According to SevenNet-l3i5 (machine-learned potential), RuNiCu5Al (Pmm2) has an average volume per atom of 12 Å3/atom.
At the r2SCAN-L level, TaRhNi₄ (F4̄3m) ((111) plane strained biaxially by +2%, remaining dimensions unchanged) shows a mean density of states in a window of roughly ±0.2 eV centred on E_F of 1.152 states/eV per atom.
At the r2SCAN+rVV10 level, ordered In₀.₇₅Al₀.₂₅Sb (Pc) (remark: doubtful: it includes the strain energy of another functional's geometry) shows a formation energy per atom of -0.2 eV/atom.
According to r2SCANh, Cd₅BeS₃Te₃ (Cm) ((001) in-plane biaxial strain of -1.2%) has a computed smallest valence-to-conduction band gap at the same k-point of 1.716 eV.